DFT results

We ran r2SCAN+U+rVV10 on RbLi2MnCl6 [P1] and found that its Rb 4p orbital occupancy per atom is 6.0, its normalized first moment of the occupied Rb 4p projected density of states about the VBM is -8.66 eV, its Mn 3d orbital occupancy per atom is 5.0, its normalized first moment of the occupied Mn 3d projected density of states about the VBM is -3.66 eV, its Cl 3p orbital occupancy per atom is 5.6 and its normalized first moment of the occupied Cl 3p projected density of states about the VBM is -1.78 eV.
We ran r2SCAN on MgIn4Ga [Pmmm] and found that its Ga NQCC (absolute value) is 8.99 MHz and its highest-frequency Ga NQR line is 4.65 MHz.
We ran r2SCAN on V3Au [Cmmm, #65] and found that its imaginary part of the interband dielectric function at 0.5 eV is 97, its imaginary part of the interband dielectric function at 0.75 eV is 70, its imaginary part of the interband dielectric function at 1 eV is 53, its imaginary part of the interband dielectric function at 1.25 eV is 46, its imaginary part of the interband dielectric function at 1.5 eV is 36 and its imaginary part of the interband dielectric function at 2 eV is 26.
When Cs2AgCeI6 [Fm-3m] is calculated with r2SCAN+U, the absolute value of the spin moment μ_S at the Ce site (SOC included) is 1.02 μ_B and the total spin magnetization with SOC is 0.99 μB per formula unit.
We ran HSE06 on RbLaSiSe4 [P21/m, #11] and found that its calculated energy band gap is 2.89 eV.
We ran r2SCAN+rVV10 on BaMg2Bi2 [P-3m1, #164] and found that its B_0 is 37 GPa.
We ran r2SCAN on Y2MgCu [Cmcm, #63] and found that its width of the photon-energy range with hyperbolic dispersion is 0.00 eV and its mean imaginary dielectric constant ε₂ due to interband transitions at wavelengths of 800 to 2500 nm is 35.
We ran r2SCAN on face-centered cubic Pr and found that its d_NN(Pr–Pr) is 3.73 angstrom.